| formula | space group | method | near-Fermi-level density of states (DOS, window half-width ≈ 0.2 eV) [states/eV per atom] |
|---|---|---|---|
| NbV3C4 | Pmmm | r²SCAN | 0.504 |